Calculated properties

Crystal  Symmetry  System  Theory  Result
Al2GeI2  -  sheet  rVV10  density of states N(E) averaged over approximately EF ± 0.4 eV 0.246 states/eV per atom
WGeSi  Cmmm  (100) surface, 7.0 Å film  vdW-DF2  density of states N(E) averaged over approximately EF ± 0.2 eV 0.642 states/eV per atom
15R-SiC  -  neutral interstitial H atom, 40-atom cell  DFT (PBEsol)  largest atomic shift in the host crystal 0.131 Å
FeNiF₄  Cmmm  -  PET-OMat-S (machine-learned potential)  atomic volume 12.2 A^3/atom